DFT results

r²SCAN predicts that orthorhombic CaMg2Au6 [Immm] has a ΔH_f of -0.49 eV/atom.
r²SCAN gives tetragonal SrPtAs [I41md] a ΔH_f of -1.16 eV/atom.
r²SCAN gives W7Mo4Cr [P1] a ΔH_f of 0.05 eV/atom.
r²SCAN gives cubic Fr2NaYbF6 [Fm-3m] a ΔH_f of -3.44 eV/atom.